Computed values

Crystal	Symmetry	System	Method	Formation energy before geometry optimization [eV]	Change in the non-4f part of the net moment [Bohr magnetons]
Cu2Ge2Nd	I4/mmm	neutral Nd vacancy, Nd-rich limit	r²SCAN	4.60	0.0